Computed values

Ag3Cd2BiO6 [C2/m, No. 12], -1% biaxial strain in the (010) plane
functional: HSE
remark: doubtful
calculated band gap: 0.87 eV